Simulation summary

hexagonal Ba3AlN3 (P6_3/m, hexagonal) by r2SCAN meta-GGA → electrons per atom (filled shells, Ba 5p) 5.9, band centre from the valence band top (filled shells, Ba 5p) -12.23 eV, electrons per atom (filled shells, Al 3p) 1.2, band centre from the valence band top (filled shells, Al 3p) -2.14 eV, electrons per atom (filled shells, N 2p) 4.6, band centre from the valence band top (filled shells, N 2p) -1.11 eV